DFT results

We ran r2SCAN meta-GGA on CsCl-type SmCd in No. 221 and found that its wavelength of the dip in reflectivity is 430 nm and its reflectivity at the dip is 44 %.
We ran r2SCAN meta-GGA on hexagonal CuRhO2 in No. 194 and found that its basal-plane hole effective mass is 1.8 m_e and its effective mass of holes in the c direction is 6.8 m_e.
We ran r2SCAN shifted to the HSE06 gap on monoclinic barium tetrafluoroborate (Ba(BF4)2) in No. 12 and found that its direct absorption onset at α = 1 μm⁻¹ is 10.96 eV, its calculated offset of the absorption onset above the band gap is 0.34 eV, its direct absorption onset at α = 10 μm⁻¹ is 11.48 eV, its direct optical absorption coefficient α at λ = 589 nm is 0.00 per μm and its ideal solar cell efficiency for a 0.5 μm thick absorber with direct absorption only is 0.0 %.
When orthorhombic Nb12Sn3Sb in No. 47 is calculated with r2SCAN meta-GGA, the volume is 18.6 Å³/atom.
We ran HSE06 hybrid DFT on tetragonal ordered Rb0.5K0.5CuF4 in No. 82 and found that its calculated band gap Eg is 3.91 eV.
We ran r2SCAN+rVV10 shifted to the HSE06 gap on monoclinic palladium disulfide (PdS2) in No. 14 and found that its refractive index at 589 nm normal to the bc plane is 2.80, its index of refraction along c at a wavelength of 589 nm is 4.26 and its refractive index along the b axis at 589 nm is 4.63.
When orthorhombic Sr2BiF in No. 64 is calculated with r2SCAN+rVV10, the CBM effective mass is 0.17 m_e.
When Ca5As2OS in Cmc21 is calculated with r2SCAN meta-GGA, the Pugh's ductility index (B/G) is 1.52, the P-wave velocity VP is 5.04 km s⁻¹, the transverse acoustic velocity is 2.98 km s⁻¹, the Debye sound velocity vD is 3.31 km s⁻¹, the Debye temp. is 345 K and the κ_min is 0.75 W/(m K).
When C12H12N2O2S2 in P21/c is calculated with r2SCAN+rVV10, the CBM effective mass is 13.00 m_e.
When rhombohedral Nb3Ru4Ge in No. 166 is calculated with r2SCAN meta-GGA, the DOS(EF) is 0.71 per eV per atom.
When Na3PaGe2S6 in C2/m is calculated with r2SCAN meta-GGA, the principal EFG component Vzz at the Pa site is 17.9 ×10²¹ V/m², the η of the EFG at Pa is 0.05, the principal EFG component Vzz at the Ge site is -0.69 ×10²¹ V/m², the η of the EFG at Ge is 0.04, the unsigned quadrupole coupling constant (QCC) of Ge is 3.27 MHz and the highest ν_NQR(Ge) is 0.545 MHz.
When monoclinic Sr3Ga2Al2 in No. 12 is calculated with r2SCAN meta-GGA, the occupation n_4s per Ga atom is 1.4, the occupied Ga 4s band center relative to the Fermi level is -5.77 eV, the occupation n_4p per Ga atom is 2.7, the occupied Ga 4p band center relative to the Fermi level is -1.30 eV, the occupation n_3p per Al atom is 2.7 and the occupied Al 3p band center relative to the Fermi level is -1.95 eV.